Calculated properties

| compound | symmetry | system | theory | remark | result |
|---|---|---|---|---|---|
| TiSi | P63/mmc | - | PBE | - | D(E) averaged from about 0.2 eV below to about 0.2 eV above E_F 0.263 states/eV per atom |
| NiV2 | Fm-3m | - | AM05 | - | D(E) averaged from about 0.2 eV below to about 0.2 eV above E_F 1.781 states/eV per atom; mean Fermi speed 2.459 10⁵ m/s; elastic constant C11 197.4 GPa; elastic constant C12 158.8 GPa; elastic constant C44 -20.27 GPa |
| LaRhGe3 | I4mm | biaxially strained by +2% in the (001) plane, cell otherwise fixed | r2SCAN | - | D(E) averaged from about 0.2 eV below to about 0.2 eV above E_F 0.337 states/eV per atom; total energy per atom referenced to zero strain 11.21 meV atom⁻¹; mean in-plane stress (negative in compression) 4.459 GPa |
| La2NiAlO6 | R-3 | - | rSCAN | - | D(E) averaged from about 0.2 eV below to about 0.2 eV above E_F 0.286 states/eV per atom; spin polarization near the Fermi level 100 %; largest on-site spin moment 0.998 μ_B |
| Au3Ag2 | P-3m1 | constrained to the Au3In2 lattice | PBE | - | D(E) averaged from about 0.2 eV below to about 0.2 eV above E_F 0.288 states/eV per atom |
| RuSi | P63/mmc | initial structure: NiAs type | rSCAN | - | D(E) averaged from about 0.2 eV below to about 0.2 eV above E_F 0.475 states/eV per atom; mean Fermi speed 2.355 10⁵ m/s |
| Nb2TiVSi4 | Pmm2 | +2.4% uniaxial deformation along [100] | r2SCAN | - | D(E) averaged from about 0.2 eV below to about 0.2 eV above E_F 0.486 states/eV per atom |
| As | Pm-3m | - | SCAN | - | D(E) averaged from about 0.2 eV below to about 0.2 eV above E_F 0.394 states/eV per atom |
| Zr2HgN2 | P4mm | - | PBEsol | - | D(E) averaged from about 0.2 eV below to about 0.2 eV above E_F 0.343 states/eV per atom |
| simple cubic Bi | Pm-3m | - | PBEsol | - | D(E) averaged from about 0.2 eV below to about 0.2 eV above E_F 0.561 states/eV per atom; mean Fermi speed 16.51 10⁵ m/s |
| GeZrBi2Br2 | - | free-standing 2D crystal | LDA (VWN) | doubtful | D(E) averaged from about 0.2 eV below to about 0.2 eV above E_F 0.563 states/eV per atom |
| ordered Hf0.25Ti0.75Si | Pm | - | PBEsol | - | D(E) averaged from about 0.2 eV below to about 0.2 eV above E_F 0.293 states/eV per atom |
| ReSSe | P-3m1 | under biaxial strain of +3% in the (0001) plane | LDA | - | D(E) averaged from about 0.2 eV below to about 0.2 eV above E_F 1.097 states/eV per atom |
| Cr3Fe3Ni2C2 | P-4m2 | +1.6% uniaxial strain along [110] | PBEsol | doubtful | D(E) averaged from about 0.2 eV below to about 0.2 eV above E_F 1.075 states/eV per atom; spin polarization near the Fermi level -20.75 %; largest on-site spin moment 1.691 μ_B; total energy per atom referenced to zero strain 2.050 meV atom⁻¹; uniaxial stress σ (positive in tension) 4.122 GPa |
| PdNiSi2 | P21 | -1.5% uniaxial strain along [001] | LDA | - | D(E) averaged from about 0.2 eV below to about 0.2 eV above E_F 0.319 states/eV per atom |
| BaZrTe6 | Amm2 | - | PBE+D3(BJ) | doubtful | D(E) averaged from about 0.2 eV below to about 0.2 eV above E_F 0.360 states/eV per atom |